When trigonal AlBP2 [P3m1, #156] is calculated with LC-ωPBE, the theoretical band gap is 5.69 eV.
We ran HSE12+SOC on trigonal SnZrTe4 [P3m1, #156] and found that its theoretical band gap is 0.00 eV.
When tetragonal Zn2BeCaO4 [I-42m, #121] is calculated with GW (G0W0 from r²SCAN), the theoretical band gap is 4.23 eV.
We ran HSE06 hybrid DFT on tetragonal GaScY [P4/nmm, #129] (at the lattice parameters of YScSn) and found that its theoretical band gap is 0.00 eV.